DFT results

HSE06 hybrid DFT predicts that a defect pair of a substitutional lanthanum impurity at the aluminum site and hydrogen at an interstitial site in corundum (Al2O3) (charge 0, spin 1/2, about C1 symmetry, nucleus: H with 2 Al at 1.90 to 2.02 Å, 6 O at 1.97 to 2.15 Å and 1 La at 2.82 Å, part of the defect and with the most spin) (remark: this charge is never the stable one) has a weakest principal component of the ¹H hyperfine interaction of 1395 MHz, an intermediate-magnitude principal value of the ¹H hyperfine tensor of 1400 MHz and a largest-magnitude principal value of the ¹H hyperfine tensor of 1419 MHz.